DFT results

| Compound | Space group | System | Method | Remark | ΔV per Te atom vs. the undoped host [Å3] |
|---|---|---|---|---|---|
| Ru | P63/mmc | ordered alloy with Te on 1 of 16 Ru sites, neutral Ru15Te cell of symmetry P-6m2 | r2SCAN meta-GGA | good to about 1 Å³ | 6.2 |